DFT results

We ran HSE06+D3(BJ) on C38H40Cl6N6O2S2 (space group P-1) (at 2 GPa) (remark: doubtful) and found that its electron band mass is 0.96 mₑ.
We ran r2SCAN on ZnTlGaSe₂Te₂ (space group C2) and found that its electron band mass is 0.20 mₑ.
When TaNbO5 (space group Pm) (+2.4% biaxial strain in the (001) plane, other dimensions held) is calculated with r2SCAN (remark: doubtful), the electron band mass is 0.51 mₑ.
We ran PBEsol on Cd₂Zn₅S₇ (space group R3m) and found that its electron band mass is 0.15 mₑ.
When GaAl₂B₂As₅ (space group R3m) is calculated with r²SCAN+D3(BJ), the electron band mass is 0.24 mₑ.
When AgGaS₂ (space group R3m) (using the AgAlS₂ cell parameters) is calculated with HSE06, the electron band mass is 0.30 mₑ.
When C₃H₃BrN₂O₃ (space group P2₁/m) (+1% equibiaxial strain in (001), other strain components zero) is calculated with rVV10, the electron band mass is 4.43 mₑ.
When ZnGa₂SnN₄ (space group Pm) is calculated with SOGGA11, the electron band mass is 0.10 mₑ.
We ran PBEsol on β-Lu₂Si₂O₇ (at 4.5 GPa) and found that its electron band mass is 0.46 mₑ.
When Sr2HfPtO6 (space group C2/m) is calculated with mBJ (remark: doubtful), the electron band mass is 0.50 mₑ.
We ran r²SCAN+rVV10 on La2Pd2O7 (space group Fd-3m) and found that its electron band mass is 1.02 mₑ.
When BaRuO₄ (space group I4₁/a) is calculated with MS1 (remark: not the ground state), the electron band mass is 1.95 mₑ.
We ran r2SCAN on Na2ScBiSe2S2 (space group P2/m) (+1% biaxial strain in the (001) plane) (remark: doubtful) and found that its electron band mass is 0.83 mₑ.
We ran HSE06 on MgCN₂ (space group R3̄m) (biaxial ε∥ = -1%, (112̄0) plane) (remark: doubtful) and found that its electron band mass is 0.87 mₑ.
When Hf₃Br₂Cl₄ (space group P3m1) (-2.25% equibiaxial strain in (0001), other strain components zero) is calculated with HSE06+D3, the electron band mass is 0.51 mₑ.
We ran GLLB-SC on Ca2SiS4 (space group P21/m) and found that its electron band mass is 0.69 mₑ.
When Ag₂CdCl₄ (space group C2/m) is calculated with PBEsol, the electron band mass is 0.30 mₑ.
When PF₃ (space group Ama2) (biaxial ε∥ = -0.75%, (100) plane) is calculated with r²SCAN+D3(BJ), the electron band mass is 2.01 mₑ.
We ran PBEsol on chalcopyrite-type CuPN₂ (+1.6% equibiaxial strain in (100), other strain components zero) and found that its electron band mass is 0.41 mₑ.
When chalcopyrite CuAlS₂ is calculated with HSE06 (remark: doubtful: the result may have an error that comes from the set-up or the analysis), the electron band mass is 0.30 mₑ. In experiments on it, the electron mass is 0.12 m_e (single crystal, exciton reflectivity analysis).
We ran r2SCAN on BeZn3TeS3 (space group Amm2) and found that its electron band mass is 0.23 mₑ.
We ran PBEsol on Sr₂BiSbO₄BrCl (space group Pm) and found that its electron band mass is 0.87 mₑ.
We ran r2SCAN on C₃H₉Br₂ISe (space group C2/c) (remark: doubtful) and found that its electron band mass is 5.44 mₑ.
We ran LDA on C₁₀H₆O₆ (space group C2/c) (at 6 GPa) and found that its electron band mass is 2.03 mₑ.
We ran rVV10 on C₄H₆Cl₁₀Si₄ (space group P1̄) (at 4 GPa) and found that its electron band mass is 1.43 mₑ.
We ran r²SCAN+rVV10+SOC on C₆H₁₈F₂N₂Pd (space group C2/m) (remark: doubtful) and found that its electron band mass is 1.98 mₑ.
We ran HSE06+D3(BJ) on C₈H₁₈N₂Te₄ (space group C2/m) and found that its electron band mass is 0.96 mₑ.
When pyrochlore Sc₂Si₂O₇ is calculated with r2SCAN, the electron band mass is 1.81 mₑ.
When KYO₂ (space group P6₃/mmc) is calculated with mBJ, the electron band mass is 1.01 mₑ.
We ran PBEsol on KAgZn₂F₆ (space group P4/mmm) and found that its electron band mass is 0.49 mₑ.
We ran PBEsol on ZrGeSiN4 (space group Imma) (-0.5% biaxial strain in the (001) plane) and found that its electron band mass is 0.36 mₑ.
When BaTiO₃ (space group Amm2) is calculated with PBEsol, the electron band mass is 0.70 mₑ. In experiments on BaTiO3 (P4mm), the electron mass is 6.5 m_e.